orthorhombic Sc₃GeSe₂ (#71), (0 0 1) face by r2SCAN meta-GGA → work function 2.9 eV
orthorhombic HoPt (#62), (1 0 1) face by r2SCAN meta-GGA → work function 2.8 eV
TiTaAl6 (P4/mmm), (113) surface by r2SCAN meta-GGA → work function 4.2 eV
Tb2SeS (I41/amd), (001) surface by r2SCAN meta-GGA → work function 2.5 eV
orthorhombic TaRu₂ (#62), (1 0 0) face by r2SCAN+rVV10 → work function 4.3 eV
Fe5B3 (I4/mcm), (001) surface by r2SCAN meta-GGA → work function 4.9 eV
orthorhombic LaMg₂Ga₄ (#71), (0 1 3) face by r2SCAN meta-GGA → work function 3.7 eV
A15 niobium-tin, (1 0 0) face by r2SCAN meta-GGA → work function 3.9 eV
orthorhombic Rb₃Ga₂As₂ (#71), (0 0 1) face by r2SCAN+rVV10 → work function 1.3 eV
tetragonal Ti₂PtGa (#123), (1 1 1) face by r2SCAN meta-GGA → work function 4.5 eV
rhombohedral NbMo₆ (#166), (022̄1) face by r2SCAN meta-GGA → work function 3.9 eV
cubic potassium hexaboride (#221), (1 1 1) face by r2SCAN meta-GGA → work function 4.5 eV
Y3Pt (Pnma), (021) surface by r2SCAN meta-GGA → work function 3.2 eV
hexagonal Ta₂Cr₃Si (#194), (112̄0) face, spin polarisation off by r2SCAN meta-GGA → work function 4.0 eV
Y5AlTe4 (I4/m), (001) surface by r2SCAN meta-GGA → work function 3.2 eV
tetragonal Fe₂NiB (#82), (1 1 0) face by r2SCAN meta-GGA → work function 4.5 eV
monoclinic Pd₅B (#14), (1 0 0) face by r2SCAN meta-GGA → work function 4.8 eV
tetragonal Hf₅Ru₃ (#123), (1 0 3) face by r2SCAN meta-GGA → work function 4.2 eV
tetragonal Hf₂Ni₂Rh₄B (#139), (1 0 1) face by r2SCAN meta-GGA → work function 5.1 eV
hexagonal LuCo₃Be₂ (#191), (202̄1) face by DFT (PBEsol) → work function 4.2 eV
tetragonal ZrTa₃C₄ (#139), (1 0 0) face by r2SCAN meta-GGA → work function 3.3 eV
Sc4TiN4 (I4/m), (001) surface by r2SCAN meta-GGA → work function 2.8 eV
CaAuP (P63/mmc), (10-12) surface by r2SCAN meta-GGA → work function 3.4 eV
orthorhombic Zr₂Pd₃P₃ (#62), (0 0 1) face by r2SCAN meta-GGA → work function 4.5 eV